Calculated properties

Formula  Case  Method  Remark  Shortest Al–Ru interatomic distance involving the solute [Å]  Shortest Al–C interatomic distance involving the solute [Å]  net Bader charge of the Al solute [e]  Voronoi cell volume of the Al solute [Å³]
Al dopant at the coincidence-site-lattice interface between Ru(0001) and two stacked graphene sheets  most stable site, one solute atom per 0.82 nm², matched at 13:16 surface cells, rotated by 13.9°, graphene strained by -1% and -1%  r2SCAN+rVV10  an idealized interface, with no sites tried inside the graphene  2.59  3.04  1.80  14.9